Simulation summary

- gaseous ReOCl3, name: trichlorooxorhenium: ωB97X-D3(BJ) zero-point energy 0.190 eV, lowest harmonic wavenumber 73 cm-1, highest harmonic wavenumber 1078 cm-1